Sc4AuAg3 in P4/mmm by DFT-r2SCAN => formation energy per atom -0.44 eV atom⁻¹